CoSi2 (cobalt silicide), (375)-oriented surface, structure: fluorite (C1), reconstruction: none, vicinal to: (111), terrace termination: full Si-Co-Si layer, edge termination: third lowest in PBEsol energy at mid-range μ, least coordinated atom: Co (CN 4), Si deficiency relative to bulk and terraces: 1 per period by PBEsol (remark: not checked against measurements) -> work function φ 4.70 eV
O vacancy near the amorphous HfO2/amorphous SiO2 interface, 2.7 Å into the amorphous HfO2 from interface 1, total charge 0, reaction: the O vacancy + H2 → 2 H on its cations by HISS (remark: one path at one site in one model; an end point may not be fully relaxed; more than one step, with one saddle converged; not checked against measurements) -> Ea,fwd 0.22 eV
aqueous cleavage of the Sn-O bond of Sn(OH)3-OZn(OH)(H2O)2 (a cluster model of an oxide of In, Ga, Zn or Sn, such as IGZO or ITO) by acid hydrolysis with H3O⁺, 3 extra explicit H2O, [etchant] = 1 M, hydrolysis pathway by ωB97M-V/C-PCM//B3LYP-D4 (remark: this method missed its lab check; the metal has fewer neighbors than in many solids, so may react far more easily than its film; the metal may hold too few waters; ωB97M-V's barriers on metals are below measured ones; forms with a further bridge, which can be much lower, were left out) -> Gibbs free energy barrier at 25 °C (largest rise from the reactants or any preceding minimum) 80.8 kJ/mol, log10 of the pseudo-first-order Eyring rate constant per bond in s⁻¹ at 25 °C and 1 mol/L etchant -1.4
gaseous Pb(NH2)4 by PBE0-D3(BJ) -> Pb-L bond length (L bound through N) 2.130 Å, IAO atomic charge at the Pb center 1.39 e, net Bader charge on the Pb center 1.72 e
gas-phase reaction SiMe3(iPr) → SiHMe3 + propene by ωB97M-V//PBE0-D3(BJ) (remark: not checked against measurements) -> ΔH‡_298K for a single step 374.9 kJ/mol, ΔG‡ (298 K, 1 bar), one step 375 kJ/mol, ΔG‡ (500 K, 1 bar), one step 375 kJ/mol, ΔG‡ (700 K, 1 bar), one step 377 kJ/mol
monoclinic HfO2(-111) with hydroxyl coverages of 2.3 OH/nm² (terminal) and 2.3 OH/nm² (bridging), reaction O-H* + AlEt3 → O-AlEt2* + C2H6 (first ligand exchange), 1.31 nm² surface cell by ωB97M-V//r2SCAN+rVV10 (remark: r2SCAN+rVV10 missed its lab check on barriers; other bonds change too) -> activation energy from the adsorbed state 0.61 eV, relative energy of the transition state (zero = separated reactants) -1.56 eV, Ea,rev (from adsorbed products) 1.11 eV
clean Mo(110) surface, Mo(CO)6 adsorbed on a full inhibitor layer of isopropanol (bound by iPrOH → C3H7O* + ½ H2; 3.9 per nm²), 1.54 nm² supercell by transition-state theory on optB88-vdW//r2SCAN+rVV10 (remark: not checked against measurements; with estimated vibrations) -> log10 of the molecular desorption rate constant in s⁻¹ at 150 °C 11.7, log10 of the molecular desorption rate constant in s⁻¹ at 250 °C 12.6
Si(100)-(2×1) with every dimer capped by one OH and one H, the OH groups aligned on one side of the row, surface O atom (bonded to Si, and to Mo of the adsorbate; level with the adsorbate-free surface's top heavy atom) beside the adsorbed product of the step O-H* + MoO2Cl2 → O-MoO2Cl* + HCl, coverage 0.85 × 10¹⁴ cm⁻² by r2SCAN ΔSCF on r2SCAN+rVV10 geometries (remark: its lab check passed, but had no case like this; the product may have lower forms) -> O 1s XPS peak position on a binding-energy scale zeroed at the adsorbate-free surface's vacuum level and calibrated with one measured line 536.13 eV